{"compound": "LiSn3BiTe5", "space_group": "R3m", "system": "(11-20) surface, 6.6-Å-thick slab", "method": "HSE06 hybrid DFT", "E_vac − E_CBM [eV]": 4.18}
{"compound": "Cs3IrH6", "space_group": "Fm-3m", "system": "(110) surface, 12.7-Å-thick slab", "method": "DFT-LDA", "E_vac − E_CBM [eV]": 1.71}